Computed values

r2SCAN gives Zr5Sn3 (P6_3/mcm) a volume per atom of 22.8 Å^3/atom.
PBEsol gives Sr3PtP4 (Immm) a volume per atom of 23.6 Å^3/atom.
r2SCAN gives Fe2ScSe4 (P-1) a volume per atom of 21.6 Å^3/atom.
r2SCAN gives Rb2Zn3S4 (Ibam) a volume per atom of 24.0 Å^3/atom.